Simulation summary

Compound & Symmetry & Theory & Remark & Result \\
\hline
CdGe$_{2}$O$_{5}$ & P$\bar{1}$, #2 & PET-MAD corrected by r2SCAN, by classical dynamics & an upper limit & log10 of O's tracer diffusion coefficient (or its upper limit) at 1200 K with 2% of its sites empty, in dynamics under a potential corrected by DFT -7.91 cm²/s; log ionic conductivity of O (or its upper limit) at 1200 K with 2% of its sites empty -2.40 log₁₀ of S/cm \\
Cs$_{2}$SnBrF$_{5}$(1 0 1) slab & I4mm, #107 & r2SCAN+rVV10 & - & surface energy 0.14 J/m² \\
SnS grown at 200 °C and anion share 1 with Na and Pb doping concentrations of 10^19.43 and 10^19.4 cm⁻³ & - & VASP (PBEsol with hybrid band edges) & an upper limit & log10 of the compensating charge per cm³ 12 \\
orthorhombic silver aluminate & - & r²SCAN & - & density 5.44 g/cm³; energy above competing phases 83 meV/atom; cohesive energy 5.14 eV/atom \\